With DFT-PBEsol, we obtain for TaTi2Nb3Pt2 in C2 a formation energy from the elements of -0.55 eV/atom.
Calculations on monoclinic Fe4Si5Ge3 in #5 with SCAN yield a formation energy from the elements of 0.00 eV/atom.
With PET-OMat-S (machine-learned potential), we obtain for hexagonal NaFeH3 in #194 a formation energy from the elements of -0.09 eV/atom.
Calculations on a two-dimensional crystal of monoclinic PdP2S6 in #5 (1 monolayer) with rVV10 yield a formation energy from the elements of -0.22 eV/atom.
With DFT-PBEsol, we obtain for CoNi4Ag3 in Cmmm a formation energy from the elements of 0.28 eV/atom.
With DFT-PBEsol, we obtain for hexagonal VCu2 in #191 a formation energy from the elements of 0.06 eV/atom.
Calculations on monoclinic AgCuIn2Te3S in #8 with N12 yield a formation energy from the elements of -0.24 eV/atom.
With MACE-MPA-0 (machine-learned potential), we obtain for triclinic LaNiCu2 in #2 (remark: doubtful: it relaxed to a cell whose proportions differ from the given one's by over 8%) a formation energy from the elements of -0.22 eV/atom.
Calculations on trigonal MgBeZnTe3 in #156 with MS0 (remark: doubtful: it includes the strain energy of another functional's geometry) yield a formation energy from the elements of -0.57 eV/atom.
With r2SCAN+rVV10, we obtain for rhombohedral La3Ag2Al7 in #166 (remark: doubtful: it includes the strain energy of another functional's geometry) a formation energy from the elements of -0.50 eV/atom.
Calculations on MgAl2Se2Te2 in C2 with DFT-HSE06 yield a formation energy from the elements of -0.92 eV/atom.
With DFT-r2SCAN, we obtain for orthorhombic Ag2H2F5 in #71 a formation energy from the elements of -1.40 eV/atom.
Calculations on ScPdCu4 in F-43m with DFT-HSE06 (remark: doubtful: it includes the strain energy of another functional's geometry) yield a formation energy from the elements of -0.36 eV/atom.
Calculations on SrLa2ZrO6 in R3 with DFT-r2SCAN yield a formation energy from the elements of -3.63 eV/atom.
With r2SCAN+SOC, we obtain for tetragonal ScPtAg in #129 (remark: doubtful: it includes the strain energy of another functional's geometry) a formation energy from the elements of -0.74 eV/atom.
With GAM, we obtain for monoclinic Cs2Hg2Br2I3Cl in #6 a formation energy from the elements of -1.02 eV/atom.
With r2SCAN+D3(BJ)-ATM, we obtain for orthorhombic V4Pd in #69 a formation energy from the elements of -0.09 eV/atom.
Calculations on Sc4InAl in P-6m2 with DFT-PBEsol yield a formation energy from the elements of -0.39 eV/atom.
Calculations on hexagonal Sc3ZnAl3Si2 in #189 with MACE-MPA-0 (machine-learned potential) yield a formation energy from the elements of -0.57 eV/atom.
Calculations on tetragonal Ba3SiO in #140 with MACE-MPA-0 (machine-learned potential) yield a formation energy from the elements of -1.22 eV/atom.
Calculations on orthorhombic MgZrO3 in #62 with DFT-PBEsol yield a formation energy from the elements of -3.10 eV/atom.
With BLYP, we obtain for tetragonal Sn5BiSb4 in #139 (remark: doubtful: it includes the strain energy of another functional's geometry) a formation energy from the elements of 0.17 eV/atom.
Calculations on rhombohedral TaNb2C2 in #166 with rev-vdW-DF2 (remark: doubtful: it includes the strain energy of another functional's geometry) yield a formation energy from the elements of -0.65 eV/atom.
With MACE-MPA-0 (machine-learned potential), we obtain for tetragonal BaCoSi in #129 a formation energy from the elements of -0.41 eV/atom.
With WC, we obtain for orthorhombic Co2NiPd2Si10 in #71 (remark: doubtful: it includes the strain energy of another functional's geometry) a formation energy from the elements of -0.42 eV/atom.
With r2SCAN+SOC, we obtain for hexagonal ScIrGa in #189 a formation energy from the elements of -0.91 eV/atom.
With r2SCAN+D3(BJ), we obtain for Nb5SeO in Cmmm a formation energy from the elements of -0.74 eV/atom.
With DFT-HSE06, we obtain for tetragonal MnPt7Si2 in #139 (remark: not the ground state; doubtful: it includes the strain energy of another functional's geometry) a formation energy from the elements of -0.79 eV/atom.
Calculations on Ru5Ni5IrCo in Imm2 with DFT-r2SCAN yield a formation energy from the elements of 0.14 eV/atom.
With SevenNet-0 (machine-learned potential), we obtain for W3CoNiAl3 in P-62c a formation energy from the elements of -0.13 eV/atom.
Calculations on rhombohedral Zr2Ni3Ir in #166 with DFT-HSE06 (remark: doubtful: it includes the strain energy of another functional's geometry) yield a formation energy from the elements of -0.52 eV/atom.
Calculations on tetragonal CsKTaBr4I2 in #119 with DFT (LDA) yield a formation energy from the elements of -1.49 eV/atom.